Computed values

Measurements on EuF2 (cubic, Fm-3m) find a density of 6.495 g/cm³.
Q: What does r2SCAN give for orthorhombic EuF2 in Pnma, orthorhombic?
A: The crystal density is 7.15 g cm⁻³, the energy above the convex hull of competing phases is 6 meV per atom and the atomization energy per atom is 5.40 eV atom⁻¹.

Q: What does r2SCAN+rVV10 give for Ca2ZnTiO5 in Pnma?
A: The atomic volume is 12 Å^3/atom.

Q: What does QSGW with the vertex give for trigonal TiHgTeO6 in P312, trigonal?
A: The vertex-corrected QSGW band gap is 3.75 eV and the vertex-corrected QSGW direct band gap is 4.60 eV.

Q: What does DD-RSH-CAM with spin-orbit coupling give for rhombohedral AlLu3O6 in R-3, rhombohedral?
A: The computed E_g is 7.6 eV.

Task: estimate the DD-r2SCANH with spin-orbit coupling result for RbHgF3 in Pnma.
Answer: excess of the smallest direct bandgap over the fundamental bandgap at the DD-r2SCANH level 0.00 eV

Q: What does r2SCAN give for tetragonal Mg15O14 in P4/mmm, tetragonal?
A: The atomic volume is 10 Å^3/atom.

Task: estimate the HSE06 result for orthorhombic Mn2GeO6 in Cmmm, orthorhombic.
Answer: computed minimum direct band gap 1.89 eV

Task: estimate the r2SCAN result for rhombohedral ScYSe3 in R3c, rhombohedral.
Answer: net spin moment 0.0 Bohr magnetons per atom

Q: What does PET-MAD, on structures that it relaxed and DFT didn't give for the (0001) surface plane of hexagonal SnNiLi in P63/mmc, hexagonal (remark: on (0001), next to Ni)?
A: The energy barrier for dissociating gaseous H2 on the surface from a machine learning force field (MLFF), with structures optimised by the same model is 0.21 eV and the E_ads(dissociated H2, adjacent fragments, MLIP//MLIP) is -0.06 eV.

As measured, SiC (cubic, F-43m) has a smallest direct gap of 6.0 eV (300 K).
Q: What does HSE06 give for 15R-SiC?
A: The computed minimum direct band gap is 4.60 eV.

Q: What does r2SCAN give for MgMn3Au2Te12 in P2/m?
A: The bulk modulus K is 31 GPa.

Q: What does r2SCAN give for orthorhombic MnMg9O10 in Cmmm, orthorhombic?
A: The E_f is -2.9 eV atom⁻¹.

Q: What does r2SCAN give for monoclinic Ni2Lu3 in C2/m, monoclinic (elements: metals) (remark: another defect is cheaper)?
A: The formation energy of the most stable exchange antisite pair is 1.97 eV.

Q: What does PBE0 give for tetragonal YOBr in P4/nmm, tetragonal?
A: The computed E_g is 6.7 eV.

Q: What does r2SCAN+rVV10 give for Li4Sr3Mg2Sb2S4 in P-3m1?
A: The modulus of rigidity is 29 GPa and the Young's modulus E is 70 GPa.

Q: What does r2SCAN give for hexagonal Hf4Ge2N3 in P63/mmc, hexagonal?
A: The E_f is -1.3 eV atom⁻¹.